Task: estimate the r2SCAN+SOC result for a substitutional strontium impurity at the yttrium site in rhombohedral CaY₂Al₉ in R-3m (substituted fraction x = 1/8).
Answer: substitutional energy 1.16 eV

Q: What does r2SCAN+SOC give for a (100)-oriented surface of tetragonal Y₂Pd₂In in P4/mbm (thickness t = 11.5 Å)?
A: The vacuum work function is 3.22 eV.

Q: What does rMS-RPBEl give for monoclinic Y₄SnPTe₂ in P2/m?
A: The electronic density of states near the Fermi level (within about 0.4 eV) is 0.303 states/eV per atom.

Q: What does vdW-DF-C09 give for the (100) surface of KAu3Sn3 in Pmmn (4.7 Å film) (remark: doubtful: the k-points may have missed a band edge, or a crossing of bands)?
A: The ionization potential is 3.37 eV.